We ran DFT-r2SCAN on the oxygen-oxygen pair (O_i–O_i) in zinc-blende SiGe (an ordered alloy, charge 0, Cs symmetry, local vibrational mode: the 5th highest of 7, mostly of atoms other than the defect's O and O) and found that its ¹⁶O → ¹⁸O isotope shift of the harmonic frequency (both defect O atoms substituted) is -0.6 1/cm and its harmonic frequency shift on substituting ³⁰Si for ²⁸Si at a neighboring site 1.61 Å from the defect O atom is -11.8 1/cm. When O on As's site next to Si on Ga's site in zinc-blende GaAs in F-43m (charge 0, Cs symmetry, local vibrational mode: the 4th highest of 4) is calculated with DFT-r2SCAN, the Δω_harm (²⁸Si→³⁰Si at defect Si) is -6.8 1/cm and the ν_harm(¹⁸O) − ν_harm(¹⁶O) for isotopic substitution of the defect O is -2.7 1/cm. We ran DFT-r2SCAN on N on O's site next to Zn on In's site in bixbyite In2O3 in Ia-3 (charge +3, C1 symmetry, local vibrational mode: the 3rd highest of 3) (remark: its lab check passed, but had no case like this) and found that its Δω_harm (¹⁴N → ¹⁵N at the defect N) is -4.4 1/cm. We ran DFT-r2SCAN on interstitial hydrogen (H_i) in zircon (ZrSiO4) (charge +1, C1 symmetry, local vibrational mode: the 2nd highest of 4, a bend or wag of H across its bond to O) and found that its harmonic isotopic shift on replacing ¹⁶O with ¹⁸O at a site 1.00 Å from the defect's H is -3.2 1/cm. When a sulfur atom occupying an oxygen lattice site (S_O) in ZnO (charge 0, C3v symmetry, local vibrational mode: the 2nd highest of 2, mainly a stretch of Zn-S, in a phonon gap) is calculated with DFT-r2SCAN (remark: its lab check passed, but had no case like this), the isotopic shift of the harmonic frequency on replacing the defect's ³²S with ³⁴S is -6.9 1/cm. When the oxygen-magnesium pair (O_P–Mg_In) in InP (charge 0, C3v symmetry, local vibrational mode: the 2nd highest of 4, 2-fold degenerate, in a phonon gap) is calculated with DFT-r2SCAN (remark: its lab check passed, but had no case like this), the ν_harm(¹⁸O) − ν_harm(¹⁶O) for isotopic substitution of the defect O is -8.1 1/cm and the ²⁴Mg → ²⁶Mg isotope shift of the harmonic frequency (defect Mg atom substituted) is -0.2 1/cm. When Si on Hf's site next to Sr on Hf's site in HfZrO4 in Pc (polar orthorhombic phase, Hf and Zr in alternate (001) planes, charge -2, C1 symmetry, local vibrational mode: the 2nd highest of 3) is calculated with DFT-r2SCAN (remark: its lab check passed, but had no case like this), the Δω_harm (²⁸Si→³⁰Si at defect Si) is -8.1 1/cm. We ran DFT-r2SCAN on an aluminum atom occupying an yttrium lattice site (Al_Y) in bixbyite Y2O3 (charge +1, C1 but nearly C2 symmetry, local vibrational mode: the only one, mainly a stretch of O-Al) (remark: its lab check passed, but had no case like this; may lie within the host's longitudinal optical band) and found that its harmonic isotopic shift on replacing ¹⁶O with ¹⁸O at a site 1.83 Å from the defect's Al is -12.3 1/cm. When the tin-carbon pair (Sn_In–C_As) in CuAu-I ordered InGaAs2 (In and Ga in alternate (001) planes (the real alloy is mostly random), charge 0, Cs symmetry, local vibrational mode: the 3rd highest of 3, mainly a stretch of In-C) is calculated with DFT-r2SCAN, the harmonic isotope shift ν(¹³C) − ν(¹²C) for substitution of the defect C atom is -18.9 1/cm. We ran DFT-r2SCAN on the vacancy-carbon pair (V_N–C_N) in BN in F-43m (charge +2, Cs symmetry, local vibrational mode: the only one, mainly a stretch of B-C) (remark: may lie within the host's longitudinal optical band) and found that its harmonic isotope shift ν(¹³C) − ν(¹²C) for substitution of the defect C atom is -20.4 1/cm and its harmonic isotope shift for ¹¹B → ¹⁰B at a B atom 1.48 Å from the defect's C is 28.8 1/cm. We ran DFT-r2SCAN on F on O's site next to interstitial H in wurtzite BeO in P63mc (charge -2, Cs symmetry, local vibrational mode: the highest of 3) and found that its harmonic frequency shift on replacing the defect's hydrogen with deuterium is -576.5 1/cm and its harmonic H/D frequency ratio with the defect's H replaced by D is 1.389. We ran DFT-r2SCAN on the scandium-magnesium pair (Sc_Si–Mg_Si) in 4H-SiC (4H polytype, charge -1, Cs symmetry, local vibrational mode: the 3rd highest of 3, mostly of atoms other than the defect's Mg, in a phonon gap) (remark: its lab check passed, but had no case like this; the ground state's spin is unsure) and found that its ²⁴Mg → ²⁶Mg isotope shift of the harmonic frequency (defect Mg atom substituted) is -1.1 1/cm and its Δν_harm (¹²C→¹³C, one C at 2.10 Å from defect Mg) is -14.4 1/cm. We ran DFT-r2SCAN on the silicon-aluminum pair (Si_Ga–Al_Ga) in GaN (charge +1, Cs symmetry, local vibrational mode: the highest of 9 found about its light atoms, mainly a stretch of N-Si) (remark: further local modes may be missing; may lie within the host's longitudinal optical band) and found that its Δω_harm (²⁸Si→³⁰Si at defect Si) is -3.7 1/cm and its Δω_harm (¹⁴N → ¹⁵N at an N site 1.78 Å from the defect Si) is -14.5 1/cm. When the tin-nitrogen pair (Sn_Ge–N_Ge) in Ge (at the measured lattice, charge -1, Cs symmetry, local vibrational mode: the 2nd highest of 2) is calculated with DFT-r2SCAN (remark: the structure may be metastable in r2SCAN), the Δω_harm (¹⁴N → ¹⁵N at the defect N) is -16.9 1/cm. We ran DFT-r2SCAN on the vacancy-nitrogen pair (V_S–N_S) in 2H-MoS2 (2H polytype, at the measured lattice, charge 0, Cs but nearly C3v symmetry, local vibrational mode: the 3rd highest of 3) (remark: may lie within the host's longitudinal optical band) and found that its Δω_harm (¹⁴N → ¹⁵N at the defect N) is -7.9 1/cm. When the hydrogen-zirconium pair (H_i–Zr_La) in hexagonal La2O3 in P-3m1 (charge +2, C1 symmetry, local vibrational mode: the highest of 3 found about its light atoms, mainly a stretch of O-H) is calculated with DFT-r2SCAN (remark: the structure may be metastable in r2SCAN; further local modes may be missing; rough, as the stretch pulls hard on its neighbours), the harmonic frequency shift on replacing the defect's hydrogen with deuterium is -857.8 1/cm, the harmonic H/D frequency ratio with the defect's H replaced by D is 1.370 and the harmonic isotopic shift on replacing ¹⁶O with ¹⁸O at a site 0.99 Å from the defect's H is -11.3 1/cm. We ran DFT-r2SCAN on the silicon-carbon pair (Si_B–C_As) in zinc-blende BAs (charge 0, C3v symmetry, local vibrational mode: the 5th highest of 9, in a phonon gap) (remark: its lab check passed, but had no case like this) and found that its harmonic isotope shift ν(¹³C) − ν(¹²C) for substitution of the defect C atom is -1.6 1/cm and its Δω_harm (²⁸Si→³⁰Si at defect Si) is -2.0 1/cm. We ran DFT-r2SCAN on C on O's site next to F on O's site in HfO2 in Pca21 (charge +1, at a 3-fold site of O, C1 symmetry, local vibrational mode: the only one, an asymmetric Hf-C-Hf stretch) (remark: its lab check passed, but had no case like this; the structure may be metastable in r2SCAN; may lie within the host's longitudinal optical band) and found that its harmonic isotope shift ν(¹³C) − ν(¹²C) for substitution of the defect C atom is -24.2 1/cm. When the vacancy-oxygen pair (V_W–O_Se) in 2H-WSe2 (2H polytype, at the measured lattice, charge -3, Cs symmetry, local vibrational mode: the highest of 4) is calculated with DFT-r2SCAN, the ν_harm(¹⁸O) − ν_harm(¹⁶O) for isotopic substitution of the defect O is -32.2 1/cm. When Mg on Ti's site next to interstitial H in tetragonal SrTiO3 in I4/mcm (charge -1, Cs symmetry, local vibrational mode: the highest of 3, mainly a stretch of O-H) is calculated with DFT-r2SCAN (remark: the perfect host has unstable modes in r2SCAN; rough, as the stretch pulls hard on its neighbours), the harmonic frequency shift on replacing the defect's hydrogen with deuterium is -946.6 1/cm, the harmonic H/D frequency ratio with the defect's H replaced by D is 1.373 and the harmonic isotopic shift on replacing ¹⁶O with ¹⁸O at a site 0.97 Å from the defect's H is -11.6 1/cm. We ran DFT-r2SCAN on the nitrogen-germanium pair (N_i–Ge_Al) in AlN (charge -2, Cs symmetry, local vibrational mode: the highest of 2, mostly of atoms other than the defect's N) and found that its Δω_harm (¹⁴N → ¹⁵N at the defect N) is -2.6 1/cm and its harmonic mode shift Δν on ¹⁵N labelling of one ¹⁴N site 2.38 Å away from the defect N is -24.6 1/cm. We ran DFT-r2SCAN on the hydrogen-vacancy pair (H_i–V_Al) in AlAs (charge -2, C3v symmetry, local vibrational mode: the highest of 2, mainly a stretch of As-H) and found that its harmonic frequency shift on replacing the defect's hydrogen with deuterium is -625.6 1/cm and its harmonic H/D frequency ratio with the defect's H replaced by D is 1.405. We ran DFT-r2SCAN on B on Si's site next to interstitial Mn in diamond cubic Si in Fd-3m (charge 0, Cs but nearly C3v symmetry, local vibrational mode: the highest of 3) and found that its isotopic shift Δν in the harmonic approximation (¹⁰B relative to ¹¹B at the B atom of the defect) is 27.8 1/cm and its harmonic frequency shift on substituting ³⁰Si for ²⁸Si at a neighboring site 2.08 Å from the defect B atom is -2.2 1/cm. We ran DFT-r2SCAN on the hydrogen-hydrogen pair (H_i–H_i) in ZnTe (charge 0, nearly D2d symmetry, local vibrational mode: the 2nd highest of 4, mainly a rattling of the whole H2 molecule, 2-fold degenerate) and found that its isotope shift of the harmonic frequency on replacing both H atoms of the defect with D is -165.5 1/cm and its ratio of harmonic wavenumbers before and after replacing both H atoms in the defect with deuterium is 1.409. When the hydrogen-magnesium pair (H_i–Mg_Ti) in anatase TiO2 (charge -1, C1 but nearly Cs symmetry, local vibrational mode: the highest of 2, mainly a stretch of O-H) is calculated with DFT-r2SCAN, the harmonic frequency shift on replacing the defect's hydrogen with deuterium is -987.1 1/cm, the harmonic H/D frequency ratio with the defect's H replaced by D is 1.375 and the harmonic isotopic shift on replacing ¹⁶O with ¹⁸O at a site 0.97 Å from the defect's H is -11.3 1/cm.